Simulation summary

We ran r²SCAN+rVV10 on amorphous Ge32Sb15Se28Te25 (remark: a learned potential made the glass) and found that its harmonic heat capacity (100 K) is 0.199 J/(g K), its harmonic heat capacity (150 K) is 0.228 J/(g K), its harmonic heat capacity (200 K) is 0.241 J/(g K), its harmonic heat capacity (250 K) is 0.248 J/(g K), its harmonic heat capacity (300 K) is 0.252 J/(g K) and its harmonic heat capacity (400 K) is 0.256 J/(g K).

When B-C glass (32 at.% C, balance B, ρ = 1.972 g/cm³) is calculated with r²SCAN+rVV10 (remark: a learned potential made the glass), the harmonic heat capacity (100 K) is 0.182 J/(g K), the harmonic heat capacity (150 K) is 0.401 J/(g K), the harmonic heat capacity (200 K) is 0.642 J/(g K), the harmonic heat capacity (250 K) is 0.870 J/(g K), the harmonic heat capacity (300 K) is 1.07 J/(g K) and the harmonic heat capacity (400 K) is 1.39 J/(g K).

We ran r²SCAN+rVV10 on SiC8.091 glass (ρ = 3.146 g/cm³) (remark: a learned potential made the glass) and found that its harmonic heat capacity (500 K) is 1.15 J/(g K) and its harmonic heat capacity (600 K) is 1.30 J/(g K).

When amorphous Si63Ca37 oxynitride with 52% N is calculated with r²SCAN+rVV10 (remark: a learned potential made the glass), the harmonic heat capacity (500 K) is 0.902 J/(g K) and the harmonic heat capacity (600 K) is 0.953 J/(g K).

We ran r²SCAN+rVV10 on C:H glass (24 at.% H, ρ = 2.646 g/cm³) (remark: a learned potential made the glass; the glass is under strong stress) and found that its harmonic heat capacity (500 K) is 1.37 J/(g K) and its harmonic heat capacity (600 K) is 1.59 J/(g K).

We ran r²SCAN+rVV10 on zirconium barium titanium oxide glass (Ba/(Zr+Ba+Ti) = 0.19, Ti/(Zr+Ba+Ti) = 0.16) (remark: a learned potential made the glass) and found that its harmonic heat capacity (100 K) is 0.186 J/(g K), its harmonic heat capacity (150 K) is 0.280 J/(g K), its harmonic heat capacity (200 K) is 0.353 J/(g K), its harmonic heat capacity (250 K) is 0.405 J/(g K), its harmonic heat capacity (300 K) is 0.443 J/(g K) and its harmonic heat capacity (400 K) is 0.491 J/(g K).

When zinc tin gallium oxide glass (Zn0.76Sn0.18Ga0.06O1.21) is calculated with r²SCAN+rVV10 (remark: a learned potential made the glass), the harmonic heat capacity (100 K) is 0.215 J/(g K), the harmonic heat capacity (150 K) is 0.306 J/(g K), the harmonic heat capacity (200 K) is 0.375 J/(g K), the harmonic heat capacity (250 K) is 0.425 J/(g K), the harmonic heat capacity (300 K) is 0.461 J/(g K) and the harmonic heat capacity (400 K) is 0.506 J/(g K).

When zirconium bismuth lead oxide glass (Bi/(Zr+Bi+Pb) = 0.3, Pb/(Zr+Bi+Pb) = 0.2) is calculated with r²SCAN+rVV10 (remark: a learned potential made the glass), the harmonic heat capacity (100 K) is 0.148 J/(g K), the harmonic heat capacity (150 K) is 0.207 J/(g K), the harmonic heat capacity (200 K) is 0.251 J/(g K), the harmonic heat capacity (250 K) is 0.282 J/(g K), the harmonic heat capacity (300 K) is 0.303 J/(g K) and the harmonic heat capacity (400 K) is 0.330 J/(g K).

When a-Al₂₉.₄Si₈.₈O₆₁.₈ is calculated with r²SCAN+rVV10 (remark: a learned potential made the glass), the harmonic heat capacity (500 K) is 1.00 J/(g K) and the harmonic heat capacity (600 K) is 1.06 J/(g K).

When aluminum yttrium potassium oxide glass (Al0.77Y0.12K0.11O1.39) is calculated with r²SCAN+rVV10 (remark: a learned potential made the glass), the harmonic heat capacity (100 K) is 0.244 J/(g K), the harmonic heat capacity (150 K) is 0.392 J/(g K), the harmonic heat capacity (200 K) is 0.517 J/(g K), the harmonic heat capacity (250 K) is 0.618 J/(g K), the harmonic heat capacity (300 K) is 0.698 J/(g K) and the harmonic heat capacity (400 K) is 0.807 J/(g K).

When As-Te-Se-Ge glass (25 at.% Te, 20 at.% Se and 13 at.% Ge, balance As) is calculated with r²SCAN+rVV10 (remark: a learned potential made the glass), the harmonic heat capacity (100 K) is 0.201 J/(g K), the harmonic heat capacity (150 K) is 0.237 J/(g K), the harmonic heat capacity (200 K) is 0.255 J/(g K), the harmonic heat capacity (250 K) is 0.264 J/(g K), the harmonic heat capacity (300 K) is 0.269 J/(g K) and the harmonic heat capacity (400 K) is 0.274 J/(g K).

We ran r²SCAN+rVV10 on germanium silicon bismuth oxide glass (Si/(Ge+Si+Bi) = 0.15, Bi/(Ge+Si+Bi) = 0.13) (remark: a learned potential made the glass; the cells have voids) and found that its harmonic heat capacity (100 K) is 0.201 J/(g K), its harmonic heat capacity (150 K) is 0.286 J/(g K), its harmonic heat capacity (200 K) is 0.351 J/(g K), its harmonic heat capacity (250 K) is 0.404 J/(g K), its harmonic heat capacity (300 K) is 0.446 J/(g K) and its harmonic heat capacity (400 K) is 0.506 J/(g K).

We ran r²SCAN+rVV10 on Si-Se-Sb-Te glass (31 at.% Se, 19 at.% Sb and 11 at.% Te, balance Si) (remark: a learned potential made the glass) and found that its harmonic heat capacity (500 K) is 0.330 J/(g K) and its harmonic heat capacity (600 K) is 0.334 J/(g K).

When amorphous Sn74In19Si7 oxide is calculated with r²SCAN+rVV10 (remark: a learned potential made the glass), the harmonic heat capacity (500 K) is 0.453 J/(g K) and the harmonic heat capacity (600 K) is 0.469 J/(g K).

We ran r²SCAN+rVV10 on hafnium tantalum barium oxide glass (Ta/(Hf+Ta+Ba) = 0.31, Ba/(Hf+Ta+Ba) = 0.08) (remark: a learned potential made the glass) and found that its harmonic heat capacity (100 K) is 0.121 J/(g K), its harmonic heat capacity (150 K) is 0.176 J/(g K), its harmonic heat capacity (200 K) is 0.219 J/(g K), its harmonic heat capacity (250 K) is 0.252 J/(g K), its harmonic heat capacity (300 K) is 0.276 J/(g K) and its harmonic heat capacity (400 K) is 0.308 J/(g K).

We ran r²SCAN+rVV10 on tantalum zirconium silicon oxide glass (Zr/(Ta+Zr+Si) = 0.21, Si/(Ta+Zr+Si) = 0.05) (remark: a learned potential made the glass) and found that its harmonic heat capacity (100 K) is 0.137 J/(g K), its harmonic heat capacity (150 K) is 0.202 J/(g K), its harmonic heat capacity (200 K) is 0.252 J/(g K), its harmonic heat capacity (250 K) is 0.291 J/(g K), its harmonic heat capacity (300 K) is 0.320 J/(g K) and its harmonic heat capacity (400 K) is 0.359 J/(g K).

When amorphous Si84Mg10P6 oxide is calculated with r²SCAN+rVV10 (remark: a learned potential made the glass), the harmonic heat capacity (100 K) is 0.264 J/(g K), the harmonic heat capacity (150 K) is 0.417 J/(g K), the harmonic heat capacity (200 K) is 0.546 J/(g K), the harmonic heat capacity (250 K) is 0.654 J/(g K), the harmonic heat capacity (300 K) is 0.744 J/(g K) and the harmonic heat capacity (400 K) is 0.882 J/(g K).

We ran r²SCAN+rVV10 on C-B-N glass (18 at.% B and 17 at.% N, balance C, ρ = 2.546 g/cm³) (remark: a learned potential made the glass) and found that its harmonic heat capacity (500 K) is 1.29 J/(g K) and its harmonic heat capacity (600 K) is 1.45 J/(g K).

We ran r²SCAN+rVV10 on S-In-Ge glass (10 at.% In and 5 at.% Ge, balance S) (remark: a learned potential made the glass) and found that its harmonic heat capacity (500 K) is 0.561 J/(g K) and its harmonic heat capacity (600 K) is 0.569 J/(g K).

When Zr-doped SiO2 glass (20 cation % Zr) is calculated with r²SCAN+rVV10 (remark: a learned potential made the glass; the cells have voids), the harmonic heat capacity (100 K) is 0.244 J/(g K), the harmonic heat capacity (150 K) is 0.372 J/(g K), the harmonic heat capacity (200 K) is 0.479 J/(g K), the harmonic heat capacity (250 K) is 0.567 J/(g K), the harmonic heat capacity (300 K) is 0.640 J/(g K) and the harmonic heat capacity (400 K) is 0.749 J/(g K).

When Se-Ge-As glass (30 at.% Ge and 21 at.% As, balance Se) is calculated with r²SCAN+rVV10 (remark: a learned potential made the glass), the harmonic heat capacity (100 K) is 0.220 J/(g K), the harmonic heat capacity (150 K) is 0.267 J/(g K), the harmonic heat capacity (200 K) is 0.290 J/(g K), the harmonic heat capacity (250 K) is 0.302 J/(g K), the harmonic heat capacity (300 K) is 0.309 J/(g K) and the harmonic heat capacity (400 K) is 0.317 J/(g K).

We ran r²SCAN+rVV10 on hafnium magnesium oxide glass (Hf0.84Mg0.16O1.84) (remark: a learned potential made the glass) and found that its harmonic heat capacity (100 K) is 0.121 J/(g K), its harmonic heat capacity (150 K) is 0.181 J/(g K), its harmonic heat capacity (200 K) is 0.230 J/(g K), its harmonic heat capacity (250 K) is 0.266 J/(g K), its harmonic heat capacity (300 K) is 0.292 J/(g K) and its harmonic heat capacity (400 K) is 0.326 J/(g K).

When non-crystalline W7Si2P is calculated with DFT-r2SCAN (remark: a learned potential made the glass), the harmonic heat capacity (100 K) is 0.106 J/(g K), the harmonic heat capacity (150 K) is 0.134 J/(g K), the harmonic heat capacity (200 K) is 0.150 J/(g K), the harmonic heat capacity (250 K) is 0.160 J/(g K), the harmonic heat capacity (300 K) is 0.165 J/(g K) and the harmonic heat capacity (400 K) is 0.172 J/(g K).

We ran r²SCAN+rVV10 on tantalum silicon oxide glass (Ta0.9Si0.1O2.45) (remark: a learned potential made the glass) and found that its harmonic heat capacity (500 K) is 0.366 J/(g K) and its harmonic heat capacity (600 K) is 0.380 J/(g K).